Computed values

We ran r²SCAN on an O atom (bonded to 1 In and 2 Ga; 2.85 Å from the defect) at an O vacancy (charge 0; the missing O was bonded to 1 In, 2 Ga and 1 Zn; nearest metals In at 1.6 Å, Zn at 2.0 Å, Ga at 2.3 Å, Ga at 2.5 Å and Ga at 2.8 Å) in amorphous InGaZnO4 (remark: not checked against measurements; a learned potential made the glass; with the core hole its sign may differ) and found that its O 1s binding energy shift without final-state effects, relative to the O average in the defect-free film is 0.50 eV and its initial-state contribution to the O 1s binding energy shift, referenced to the same atom with no defect present is 0.27 eV.